First-principles data

Rb2Pt3S4 (Fmmm), neutral Pt vacancy (site 2 of 2), 36-atom cell
functional: r2SCAN
mean outward shift of the defect site's first shell of neighbours: 0.300 Å
largest shift of a host atom: 0.433 Å

monoclinic TiNiSi4 (C2/m), neutral V_Ti, supercell size: 36 atoms
functional: r2SCAN
mean outward shift of the defect site's first shell of neighbours: -0.055 Å
largest shift of a host atom: 0.096 Å

monoclinic K4AgAuP2 (C2/m), neutral V_K, supercell size: 32 atoms
functional: r2SCAN
mean outward shift of the defect site's first shell of neighbours: -0.082 Å
largest shift of a host atom: 0.569 Å

B8 AlP, neutral V_Al, supercell size: 72 atoms
functional: r2SCAN
mean outward shift of the defect site's first shell of neighbours: 0.054 Å
largest shift of a host atom: 0.253 Å

tetragonal Ca4Ag3Bi8 (P-4m2), neutral V_Bi (site 2 of 4), supercell size: 30 atoms
functional: PBEsol
mean outward shift of the defect site's first shell of neighbours: -0.049 Å
largest shift of a host atom: 0.781 Å

Zr8ZnN4 (P-1), neutral Zr vacancy (site 2 of 2), 26-atom cell
functional: r2SCAN
mean outward shift of the defect site's first shell of neighbours: 0.094 Å
largest shift of a host atom: 0.153 Å

monoclinic Sc2In3GaN6 (C2/m), neutral Ga_In (site 1 of 2), supercell size: 36 atoms
functional: r2SCAN
mean outward shift of the defect site's first shell of neighbours: -0.094 Å
largest shift of a host atom: 0.240 Å

monoclinic SnGe (Cm), neutral Ge_Sn (next to 3 Ge and 1 Sn), supercell size: 36 atoms
functional: r2SCAN
mean outward shift of the defect site's first shell of neighbours: -0.131 Å
largest shift of a host atom: 0.137 Å